compound  symmetry  system  functional  remark  result
PdZr2Ge2  #127  (100) slab, 6.6 Å film  r2SCAN  doubtful: the average over energy may be far from the value at the Fermi level itself, and can even change the other way  density of electronic states g(E) within roughly 0.2 eV on either side of the Fermi level 0.528 states/eV per atom
Al2PdFe  #123  (110) slab, 4.1 Å film  r2SCAN  -  density of electronic states g(E) within roughly 0.2 eV on either side of the Fermi level 0.438 states/eV per atom; near-EF spin polarization 13.69 %; maximum local spin moment 2.559 μB